Computed values

- YPt4GaAl2 (R-3m), neutral gallium vacancy (V_Ga), 32-atom cell, from the pure elements: rev-vdW-DF2 (remark: doubtful: it includes the strain energy of another functional's geometry) formation energy E_f 1.18 eV
- Ir3Ga2Al (P4/mmm): r2SCAN atomic volume 13.7 Å3/atom
- SrNiSi3 (100) surface (I4mm), 10.4 Å film: LDA (remark: doubtful: it includes the strain energy of another functional's geometry) surface energy σ 1.16 J/m^2
- stannite Cu2CdSnTe4, molybdenum-on-cadmium substitution (Mo_Cd), 1 in 4: r2SCAN substitution energy 2.49 eV